Pd6AgZn2 (space group Fmmm); r2SCAN meta-GGA; nearest neighbours (Pd–Zn) 2.64 Å; nearest neighbours (Pd–Ag) 2.69 Å
PdRuNb2 (space group P4/mmm); r2SCAN meta-GGA; nearest neighbours (Nb–Ru) 2.72 Å; nearest neighbours (Pd–Pd) 2.89 Å
Mg7Ni2Cu2 (space group C2/m); r2SCAN meta-GGA; nearest neighbours (Mg–Ni) 2.59 Å; nearest neighbours (Mg–Cu) 2.63 Å
V4WMo4 (space group I4/mmm); r2SCAN meta-GGA; nearest neighbours (V–Mo) 2.64 Å; nearest neighbours (V–W) 2.66 Å